Simulation summary

We ran r2SCANh on Au7 Bi1 O32 Sr20 in I-42m and found that its mean atomic volume is 15.2 Å3/atom.

When Cu1 Hg1 In1 Te3 in Cm is calculated with r2SCAN+rVV10, the mean atomic volume is 31.4 Å3/atom.

We ran r2SCAN on Mg3 N4 W1 in Pmn21 and found that its mean atomic volume is 12.8 Å3/atom.

We ran r2SCAN on Ag4 Cu1 Ir3 O32 S8 in P-1 and found that its mean atomic volume is 12.6 Å3/atom.